Computed values

In2Al2P3As (space group R3m), +1.5% biaxial strain parallel to (0001) | HSE06 | lattice constant a 4.113 Å | lattice constant c 39.56 Å | density 3.880 g/cm³ | mean distance to the nearest neighbour 2.452 Å | shortest distance from In to its first shell of neighbours 2.534 Å | longest distance from In to its first shell of neighbours 2.624 Å
LuRhF6 (space group R-3) | PBEsol (remark: without LO-TO splitting) | highest zone-center phonon frequency 620 cm⁻¹
NiSi2 (space group Fm-3m), +2.25% biaxial strain in the (110) plane | optPBE-vdW | lowest optical phonon at the zone centre (negative if imaginary) 253.2 cm⁻¹
SrNbF7 (space group P21/m) | r²SCAN+D3(BJ)-ATM | static dielectric constant 8.6